| compound | symmetry | system | method | remark | result |
|---|---|---|---|---|---|
| HCOOH adsorption complex on clean Pt(111) | - | coverage 0.94 per nm², intact | r²SCAN+rVV10 | - | deformation energy of the surface 0.04 eV; deformation energy of the adsorbate 0.14 eV; interaction energy of the deformed adsorbate and surface -0.95 eV; nonlocal dispersion term of the adsorption energy -0.26 eV; zero-point energy change on adsorption 0.00 eV; highest harmonic wavenumber of the adsorbate 3086 cm-1 |
| near-interface Si dangling bond backbonded to 2 Si + 1 O, SiO₂ on Si(001), model 3 | - | 0.7 Å into the Si from interface 2, total charge 0, reaction: Si-H + HF → Si-F + H2 | HISS | one path at one site in one model; an end point may not be fully relaxed; not checked against measurements | energy of the initial state relative to the neutral passivated site alone and HF in the gas 0.21 eV; energy of the transition state relative to the neutral passivated site alone and HF in the gas 1.65 eV; reaction energy from separated reactants to separated products -0.92 eV |
| 4H-SiC | P6₃mc, hexagonal | O–Ga defect pair (Oᵢ–Ga_Si), 4H polytype, charge 0, spin 1/2, on the quasi-cubic site of Si, about Cs symmetry, nucleus: Si with 1 O at 1.65 Å and 3 C at 1.84 to 1.85 Å, 2.63 Å from the atom with the most spin | PBEsol on HSE06 geometries | - | net spin on the atom (in its Voronoi cell) 0.016 electrons |
| hydroxylated rutile SnO2(110), with 4.7 terminal OH and 4.7 bridging OH per nm², after replacing 4.7 OH per nm² by Br | - | 1.29 nm² cell | HSE06//r²SCAN+rVV10 | sensitive to the slab's thickness | shift of the vacuum level from the unmodified surface (against the potential deep in the slab) 0.62 eV |
| α-cristobalite SiO₂ (101) with silanol number α_OH = 4.9 nm⁻² (single silanols) | - | O atom (in C4H10AlO3; bonded to O and Al; accepting an H bond from O) of the adsorbed product of the step O-AlEt2* + O3 → O-AlEt(OOOEt)* (earlier: AlEt3 monomer binds at O-H and loses Et as C2H6), coverage 0.61 per nm² | r²SCAN ΔSCF on r²SCAN+rVV10 geometries | not checked against measurements; the product may have lower forms | core-level O 1s binding-energy shift (relative to O bonded to O in gaseous O3) -4.14 eV; initial-state part of the O 1s shift (relative to O bonded to O in gaseous O3) -2.30 eV; final-state (screening) part of the O 1s shift (relative to O bonded to O in gaseous O3) -1.84 eV |
| bare Cu(111) | - | C atom (bonded to H and 2 C, and to Cu of the surface; one of 2 alike) of intact adsorbed tricarbonyl(1,3-cyclohexadiene)ruthenium, coverage 1.14 per nm² | PBEsol ΔSCF on r²SCAN+rVV10 geometries | its lab check passed, but had no case like this; partly dissociated, with a bond stretched by over 18%; at best metastable, as a reacted form is lower | core-level C 1s binding energy (from the Fermi level, calibrated to one measured line) 283.83 eV |
| amorphous In-Zn oxide (In:Zn = 1:2) | - | In atom (bonded to 5 O; to 6 O without the defect; 2.46 Å from the defect) at an O vacancy (charge +2; the missing O was bonded to 2 In and 2 Zn; nearest metals Zn at 1.9 Å, In at 1.9 Å, Zn at 2.0 Å, In at 2.5 Å and Zn at 3.0 Å) | HSE06 on r²SCAN geometries | such values missed their lab check, which had only other elements; a learned potential made the glass | quadrupole coupling C_Q of ¹¹⁵In -207 MHz |
| β-Si₃N₄(0001) surface with 6.0 NH₂/nm² and 6.0 NH/nm² | - | reaction N-H* + SnMe4 → N-SnMe3* + CH4 (first ligand exchange), 1.50 nm² cell | transition-state theory on rev-vdW-DF2//r²SCAN+rVV10 | r2SCAN+rVV10 missed its lab check on barriers | log10 of the rate constant of crossing the barrier in s⁻¹ (from the adsorbed state, 100 °C) -11.8; log10 of the rate constant of crossing the barrier in s⁻¹ (from the adsorbed state, 200 °C) -7.0; log10 of the rate constant of crossing the barrier in s⁻¹ (from the adsorbed state, 300 °C) -3.8; log10 of the rate constant of crossing the barrier in s⁻¹ (from the adsorbed state, 400 °C) -1.6 |
| c-BN | - | vacancy–Be defect pair (V_N–Be_B), charge +1, spin 1/2, about C3v symmetry, nucleus: N with 4 B at 1.49 to 1.61 Å, 1.49 Å from the atom with the most spin, mean of 3 alike | HSE | - | principal ¹⁴N hyperfine value (smallest in size) -1.03 MHz; principal ¹⁴N hyperfine value (middle in size) -1.20 MHz; principal ¹⁴N hyperfine value (largest in size) 2.38 MHz; core-polarization part of the isotropic ¹⁴N hyperfine coupling -0.73 MHz |
| pristine iridium (111) substrate | - | Cl atom (bonded to W) of intact adsorbed WOCl4, coverage 0.98 per nm² | RPBE ΔSCF on r²SCAN+rVV10 geometries | not checked against measurements; partly dissociated, with a bond stretched by over 18%; at best metastable, as a reacted form is lower; a charge-transfer final state, so the main line may lie higher | core-level Cl 2p3/2 binding-energy shift (relative to Cl bonded to W in gaseous WOCl4, after adding the adsorbate-free surface's work function) -2.43 eV |
| ZnSe (F-43m) with Na on 3.12% of the Zn sites (6.9×10²⁰ cm⁻³) | - | periodic array of neutral dopants, at the undoped r2SCAN lattice, no spin-orbit coupling | HSE06 on r²SCAN geometries | not checked against measurements | Fermi level below the valence band edge (undoped host with as many holes in jellium) 0.151 eV |
| O on C's site with added H near the interface of nitrided SiO2 on the polar faces of 4H-SiC | - | 0.9 Å into the 4H-SiC from interface 1, the Si face, (0001), of 4H-SiC against nitrided SiO2 | HSE | one site in one model; this method missed its lab check | isotropic Si-29 hyperfine coupling of the atom with the most spin (charge state 0) -307.7 MHz |
| reaction of the F⁻ anion with SiH₂(GeH₃)–OH (model compound for SiGe) that cleaves the Si–O linkage in water | - | 3 further explicit waters, etchant at 1 mol/L, associative path | PBE0-D3(BJ)/SMD//B3LYP-D4 | this method missed its lab check | Gibbs energy of the reactant complex relative to the separated reactants (25 °C) 18.6 kJ/mol; Gibbs energy of the intermediate relative to the separated reactants (adduct, 25 °C) 36.2 kJ/mol |
| GaP | F-43m, cubic | N replacing P at the coherent twin interface with (111) twin plane, a rotation twin, charge 0 | r²SCAN (VASP) | - | relaxation volume (far from the fault) -21.8 Å³ |
| aminated m-HfO₂(001) surface with bridging NH₂ and bridging OH coverages of 3.8 and 3.8 nm⁻², respectively | - | C atom (bonded to H, N and C; one of 2 alike) of intact adsorbed pyridine, coverage 0.95 per nm² | r²SCAN ΔSCF on r²SCAN+rVV10 geometries | not checked against measurements; the surface is metastable, as it has a lower form; less sure, as electrons probably drifted into a level that the hole pulls down | core-level C 1s binding-energy shift (relative to C bonded to H, N and C in gaseous pyridine) -0.75 eV; final-state (screening) part of the C 1s shift (relative to C bonded to H, N and C in gaseous pyridine) -1.33 eV |
| bromellite (BeO) | - | B incorporated on the Be sublattice (B_Be), net spin 1 μB at charge 0 and 0 μB at charge -1 | r²SCAN | one charge is never the lowest (negative U); this method missed its lab check | transition level above valence band (0/-1) 6.05 eV; transition level below conduction band (0/-1) 2.50 eV |